Computed values

Within LDA, Li2RuSb2 (010) (#63) (14.0 Å film) is found to have a surface energy per unit area of 0.25 J/m². Within r2SCAN, a sheet of Si2Ge2H (with Br for the outermost H) is found to have an EA of 4.96 eV.